Simulation summary

* the reaction acac* + N2H4* → Hacac* + NH2NH* on Ir(211), Hacac: acetylacetone (enol), acac: acetylacetonate: rev-vdW-DF2 breaking N-H bond distance at the TS 1.40 angstrom, O-H separation at the saddle point for the nascent bond 1.13 angstrom, absolute value of the transition-state imaginary frequency, frozen slab 424 cm⁻¹, net Bader charge on the adsorbate in the activated complex -0.07 e, ΔE_ZPE‡ for the forward reaction -0.12 eV
* reaction Ta((CH3)3CN)(N(CH3)2)2(NH)* → Ta((CH3)3CN)(HN(CH3)2)(N(CH3)2)N* on N-terminated ε-TaN(10-11): rev-vdW-DF2 breaking N-H bond distance at the TS 1.27 angstrom, N-H separation at the saddle point for the nascent bond 1.41 angstrom, absolute value of the transition-state imaginary frequency, frozen slab 1360 cm⁻¹, net Bader charge on the adsorbate in the activated complex -0.69 e, ΔE_ZPE‡ for the forward reaction -0.17 eV
* the reaction NH* + O* → OH* + N* on Al/Co-terminated CoAl(110): rev-vdW-DF2 breaking N-H bond distance at the TS 1.47 angstrom, H-O separation at the saddle point for the nascent bond 1.14 angstrom, absolute value of the transition-state imaginary frequency, frozen slab 1114 cm⁻¹, net Bader charge on the adsorbate in the activated complex -2.30 e, ΔE_ZPE‡ for the forward reaction -0.13 eV
* the reaction NH3* → NH2* + H* on Pt(111): rev-vdW-DF2 breaking N-H bond distance at the TS 1.88 angstrom, absolute value of the transition-state imaginary frequency, frozen slab 387 cm⁻¹, net Bader charge on the adsorbate in the activated complex -0.02 e, ΔE_ZPE‡ for the forward reaction -0.21 eV
* reaction of adsorbed NH3 with adsorbed Br to give adsorbed NH2 and adsorbed HBr on Al-terminated γ-TiAl(110): rev-vdW-DF2 breaking N-H bond distance at the TS 1.71 angstrom, H-Br separation at the saddle point for the nascent bond 1.54 angstrom, absolute value of the transition-state imaginary frequency, frozen slab 329 cm⁻¹, net Bader charge on the adsorbate in the activated complex -0.87 e, ΔE_ZPE‡ for the forward reaction -0.17 eV
* *NH3 → *NH2 + *H on CO*-precovered Mo(110), 7.1 CO* nm⁻², surface cell area 1.12 nm²: rev-vdW-DF2 (remark: the layer rearranges into a higher form than its reference, and a lower one may exist) breaking N-H bond distance at the TS 1.36 angstrom, absolute value of the transition-state imaginary frequency, frozen slab 1304 cm⁻¹, net Bader charge on the adsorbate in the activated complex -0.20 e, ΔE_ZPE‡ for the forward reaction -0.18 eV
* Mo(C6H6)(NH3)* dissociation to Mo(C6H6)(NH2)* and H* on the Mo/N termination of β-Mo2N(001): rev-vdW-DF2 breaking N-H bond distance at the TS 1.36 angstrom, absolute value of the transition-state imaginary frequency, frozen slab 1165 cm⁻¹, net Bader charge on the adsorbate in the activated complex -0.93 e, ΔE_ZPE‡ for the forward reaction -0.18 eV
* reaction HMe-amd* → Me-amd* + H* on Al/Rh-terminated RhAl(110), HMe-amd: N,N'-dimethylacetamidine, Me-amd: N,N'-dimethylacetamidinate: rev-vdW-DF2 breaking N-H bond distance at the TS 1.36 angstrom, absolute value of the transition-state imaginary frequency, frozen slab 1046 cm⁻¹, net Bader charge on the adsorbate in the activated complex -0.35 e, ΔE_ZPE‡ for the forward reaction -0.19 eV